[r²SCAN] 4H-carborundum, boron–chlorine defect pair (BSi–ClC), polytype 4H, defect charge +1, local symmetry C1: mean distance from B to 3 C neighbours (for the defect's B) = 1.647 Å, net spin moment = 1 μB